When C14H10Cl4 in P21 is calculated with r²SCAN+rVV10, the enthalpy of formation is -0.07 eV per atom.
When ScHf4In5 in P4/mmm, tetragonal is calculated with r2SCAN meta-GGA, the enthalpy of formation is -0.32 eV per atom.